Computed values

rhombohedral V₂Ag₂C (R3̄m) | hybrid DFT (HSE06) (remark: without LO-TO splitting) | ω_max(Γ) 731 cm⁻¹
monoclinic NbOCl₂Br (C2/m) | r²SCAN+D3(BJ) (remark: without LO-TO splitting) | ω_max(Γ) 410 cm⁻¹
rhombohedral Zr₂CO (R3m) | PET-OMAD-S (machine-learned potential) (remark: without LO-TO splitting) | ω_max(Γ) 645 cm⁻¹
RhAlBr6 (C2) | rVV10 (remark: without LO-TO splitting) | ω_max(Γ) 286 cm⁻¹
hexagonal LiTaTe₂ (P6₃/mmc) | optB88-vdW (remark: without LO-TO splitting) | ω_max(Γ) 336 cm⁻¹
hexagonal KAs₄O₆Br (P6/mmm) | DFT (PBEsol) (remark: without LO-TO splitting) | ω_max(Γ) 786 cm⁻¹
orthorhombic Ba₂BiSb₂ (Immm) | MACE-MPA-0 (machine-learned potential) (remark: without LO-TO splitting) | ω_max(Γ) 103 cm⁻¹
In4Al2PSb5 (P3m1) | PET-OMAD-S (machine-learned potential) (remark: without LO-TO splitting) | ω_max(Γ) 320 cm⁻¹
orthorhombic MgCd₂Zn₂S₅ (Imm2) | BLYP (remark: without LO-TO splitting) | ω_max(Γ) 362 cm⁻¹
monoclinic SrInClBr₂ (P2₁/m), +2.4% (001) biaxial strain, out-of-plane dimension fixed | DFT (r2SCAN) (remark: without LO-TO splitting) | ω_max(Γ) 175 cm⁻¹
trigonal CaVZnF₆ (P312), (0001) plane strained biaxially by +3.6% | DFT (r2SCAN) (remark: without LO-TO splitting) | ω_max(Γ) 438 cm⁻¹
rhombohedral La₂Ge₂Se (R3̄m), pressure: 2 GPa | DFT (r2SCAN) (remark: without LO-TO splitting) | ω_max(Γ) 181 cm⁻¹
tetragonal RhCu₂Mg₃ (P4/mmm) | DFT (PBEsol) (remark: without LO-TO splitting) | ω_max(Γ) 318 cm⁻¹
tetragonal Na₅BrI₄ (I4/mmm) | DFT (r2SCAN) (remark: without LO-TO splitting) | ω_max(Γ) 185 cm⁻¹
trigonal Pb₃S₂Se (P3̄m1) | DFT (LDA) (remark: without LO-TO splitting) | ω_max(Γ) 233 cm⁻¹
orthorhombic BaCaGeBi (Pmmm), using the BaCaSnBi cell parameters | PET-OMAD-S (machine-learned potential) (remark: without LO-TO splitting) | ω_max(Γ) 139 cm⁻¹
tetragonal TiIrPt₂ (P4/mmm) | PET-OMat-S (machine-learned potential) (remark: without LO-TO splitting) | ω_max(Γ) 200 cm⁻¹
rhombohedral PbLa₂SnO₆ (R3) | HSEsol+SOC (remark: without LO-TO splitting) | ω_max(Γ) 603 cm⁻¹
L12 Pt₃Sn (Pm3̄m), +2% (001) biaxial strain, out-of-plane dimension fixed | PET-OMat-S (machine-learned potential) (remark: without LO-TO splitting) | ω_max(Γ) 149 cm⁻¹
triclinic NS₂O (P1̄) | rVV10 (remark: without LO-TO splitting) | ω_max(Γ) 1103 cm⁻¹
orthorhombic gold(I) iodide (AuI) (Cmme) | HSE06+D3(BJ) (remark: without LO-TO splitting) | ω_max(Γ) 207 cm⁻¹
cubic MnRuNiAl (F4̄3m), uniaxial strain ∥ [001]: +1.5% | hybrid DFT (HSE06) (remark: without LO-TO splitting) | ω_max(Γ) 302 cm⁻¹
tetragonal ZrPd₂Au (I4/mmm), pressure: 5 GPa | PET-OMat-S (machine-learned potential) (remark: without LO-TO splitting) | ω_max(Γ) 184 cm⁻¹
Cd3Hg3Se5Te (P3m1), -1% biaxial strain in the (10-10) plane | DFT (r2SCAN) (remark: without LO-TO splitting) | ω_max(Γ) 190 cm⁻¹
SrMg2Bi2 (I4/mmm), +2% biaxial strain in the (001) plane, other dimensions held | PBEsol+D3 (remark: without LO-TO splitting) | ω_max(Γ) 256 cm⁻¹
Sc2SbTe (R-3m), on the lattice of Sc2SbSe | DFT (r2SCAN) (remark: without LO-TO splitting) | ω_max(Γ) 261 cm⁻¹
cubic Ir₇Ga (Fm3̄m) | hybrid DFT (HSE06) (remark: without LO-TO splitting) | ω_max(Γ) 220 cm⁻¹
tetragonal HfW₅Ga₂ (P4̄m2) | DFT (PBEsol) (remark: without LO-TO splitting) | ω_max(Γ) 267 cm⁻¹
tetragonal MnGaGe (P4/nmm) | DFT (PBEsol) (remark: without LO-TO splitting) | ω_max(Γ) 278 cm⁻¹
monoclinic GaCl₂I (C2/m), pressure: 4.5 GPa | DFT (LDA) (remark: without LO-TO splitting) | ω_max(Γ) 427 cm⁻¹
tetragonal LaCoP (I4₁md), (001) plane strained biaxially by -1.6% | DFT (r2SCAN) (remark: without LO-TO splitting) | ω_max(Γ) 315 cm⁻¹
tetragonal CdSnSe₂ (P4/mmm), using the PbSnSe₂ cell parameters | DFT (r2SCAN) (remark: without LO-TO splitting) | ω_max(Γ) 93 cm⁻¹